Simulation summary

monoclinic CsAs3O8 (C2/c) was studied in DFT (r2SCAN), where its isochoric specific heat at 298 K equals 0.433 J/(g K).